{"compound": "KGdS2", "space_group": "No. 166", "method": "r2SCAN+rVV10", "root-mean-square displacement of K along one axis at 298 K [angstrom]": 0.118, "root-mean-square displacement of Gd along one axis at 298 K [angstrom]": 0.083, "root-mean-square displacement of S along one axis at 298 K [angstrom]": 0.089}